Q: What does DFT (LDA) give for aluminum- and gallium-doped Pca2_1 Hf₀.₅Zr₀.₅O₂ with the two dopants on 6.25% and 6.25% of the cation sites respectively and 3.12% of the O sites vacant for charge compensation (zero stress, single Hf₁₄Zr₁₄Al₂Ga₂O₆₂ SQS, homogeneous polarization switching via Pbcm, O ions crossing the cation planes) (remark: not checked against measurements; the polar phase is strongly distorted; includes an atom's hop to another site)?
A: The switching barrier is 132.3 meV per formula unit, the energy of the reversed state relative to the start, with the dopants left in place is 17.9 meV per formula unit and the spontaneous polarization (half the charge switched along c) is 76.4 μC/cm².

Task: estimate the r2SCAN+rVV10 result for Pca2₁ HfO₂ with Al on 12.5% and Nb on 12.5% of the cation sites (unstressed, disorder represented by a single Hf₂₄Al₄Nb₄O₆₄ quasirandom cell) (remark: not checked against measurements).
Answer: lattice constant a 5.280 Å, lattice constant b 4.939 Å and lattice constant c 5.010 Å

Q: What does CCSD(T)//ωB97X-D3(BJ) give for the gas-phase abstraction SnCl4 + CH3 → SnCl3 + CH3Cl?
A: The reaction enthalpy at 298 K is 9.4 kJ/mol.

Q: What does DFT-r2SCAN give for wz-GaN with a cation-site La concentration of 16.7% (film orientation (0001), biaxial strain +2%, one Ga₄₀La₈N₄₈ SQS, switching path: uniform, via layered hexagonal) (remark: the same calculation in r2SCAN+rVV10 missed its lab check; real films switch at far lower fields)?
A: The intrinsic coercive field from the path's steepest slope (forward) is 33.8 MV/cm and the intrinsic coercive field from the path's steepest slope (backward) is 34.0 MV/cm.

Q: What does DFT-r2SCAN give for an In atom (neighbours O at 1.99, 2.04, 2.06 and 2.14 Å; nearest metal Zn at 3.09 Å; 2.47 Å from the defect) at an O vacancy (charge +2; the missing O was bonded to 2 In and 1 Ga; nearest metals In at 2.3 Å, In at 2.5 Å, Ga at 3.0 Å, In at 3.2 Å and Ga at 3.4 Å) in InGaZnO₄ in the amorphous state (remark: such values missed their lab check, which had only other elements; a learned potential made the glass)?
A: The quadrupole coupling C_Q of ¹¹⁵In is 325 MHz and the field-gradient asymmetry η is 0.68.

Q: What does CCSD(T)//ωB97X-D3(BJ) give for the reaction SiH₃O(g) + e⁻ → Si(O)H₂⁺(g) + H(g) + 2e⁻ (parent molecule: siloxy radical) (remark: not checked against measurements)?
A: The thermochemical threshold energy at 0 K is 11.79 eV.

Task: estimate the r2SCAN+rVV10//rev-vdW-DF2 result for the reaction SiH2I2* → SiH2I* + I* on Co/Si-terminated CoSi(100) (remark: the same calculation in rev-vdW-DF2 missed its lab check; it probably has a faster way to split; the slab's lower magnetic state isn't used).
Answer: energy of the transition state relative to the gas-phase reactant -2.60 eV

Q: What does a collision-limit estimate on r2SCAN-D4//PBE0-D3(BJ) with Lindemann falloff give for the gas-phase reaction W((CH3)3CN)2(N(CH3)2)2 → W(CH3C(CH3)N)((CH3)3CN)(N(CH3)2)2 + CH3 (remark: not checked against measurements)?
A: The log10 of an upper bound on the rate constant in s⁻¹ (300 °C, in 100 Pa of N2) is -3.6.

Q: What does PW6B95-D3(BJ)//ωB97X-D3(BJ) give for the encounter complex of MoOCl₃ and SiCl₂ preceding the gas-phase insertion that yields MoO(SiCl₃)Cl₂ (spin multiplicity 2) (remark: not checked against measurements)?
A: The enthalpy at 298 K relative to the separated reactants is -76.0 kJ/mol.

Q: What does DFT-r2SCAN give for Ta in Im-3m (in shear on (112) along [11-1], other stresses relaxed)?
A: The shortest Ta-Ta distance (among the unstrained crystal's neighbours, at the highest stress) is 2.84 Å and the longest Ta-Ta distance (among the unstrained crystal's neighbours, at the highest stress) is 3.39 Å.

Q: What does r2SCAN-D4//ωB97X-D3(BJ) give for the gas-phase DI process e⁻ + W(CO)₄ → 2e⁻ + W(CO)₃⁺ + CO (remark: not checked against measurements)?
A: The thermochemical threshold energy at 0 K is 10.32 eV.

Task: estimate the HSE06 on r2SCAN geometries result for an In atom (neighbours O at 2.12, 2.19, 2.20, 2.20, 2.24 and 2.33 Å; nearest metal Zn at 2.96 Å; 4.71 Å from the defect) at an O vacancy holding two H (charge +1; as two H on metals; the missing O was bonded to 4 Zn; nearest metals Zn at 1.7 Å, Zn at 2.0 Å, Zn at 2.5 Å, Zn at 3.2 Å and Zn at 3.5 Å) in amorphous In-Zn oxide (In:Zn = 1:3) (remark: a learned potential made the glass; the structure isn't a minimum in HSE06; this method's Ga and In couplings were 30 to 70% too small in two measured radicals; the isotropic part lacks core polarization; this form is never the stable one in HSE06).
Answer: isotropic ¹¹⁵In hyperfine coupling -25.0 MHz, principal ¹¹⁵In hyperfine value (smallest in size) -24.3 MHz, principal ¹¹⁵In hyperfine value (middle in size) -25.2 MHz and principal ¹¹⁵In hyperfine value (largest in size) -25.6 MHz

Task: estimate the HISS result for regular Ga-O bond near the a-HfO₂/a-InGaZn₄O₇ interface (2.1 Å into the amorphous InGaZn4O7 from interface 1, total charge 0, reaction: Ga-O + H2 → Ga-H + H-O) (remark: one path at one site in one model; the products have a lower arrangement; not checked against measurements).
Answer: energy of the final state relative to the neutral site alone and H2 in the gas 0.92 eV

Q: What does ωB97M-V//ωB97X-D3(BJ) give for gaseous CoO(OH)2 (name: dihydroxooxocobalt) (remark: not checked against measurements; spin-contaminated)?
A: The anion vertical detachment energy is 3.92 eV.

Q: What does HISS + transition-state theory with r2SCAN prefactors give for oxygen vacancy in amorphous In–Ga–Zn–O (In:Ga:Zn = 5:1:6) (average over samples) (remark: a learned potential made the glass; not checked against measurements)?
A: The log10 of the defect's diffusivity in cm²/s (charge +2, at 100 °C) is -19.2, the log10 of the defect's diffusivity in cm²/s (charge +2, at 200 °C) is -15.4, the log10 of the defect's diffusivity in cm²/s (charge +2, at 300 °C) is -12.9 and the log10 of the defect's diffusivity in cm²/s (charge +2, at 400 °C) is -11.2.

Task: estimate the ωB97M-V//ωB97X-D3(BJ) result for the gas-phase dissociative ionization e⁻ + Zr(MeCp)(OMe) → Zr(MeCp) + OCH3⁺ (rearranged) + 2 e⁻ (remark: not checked against measurements; a ground state's spin is unsure).
Answer: thermochemical threshold energy at 0 K 12.36 eV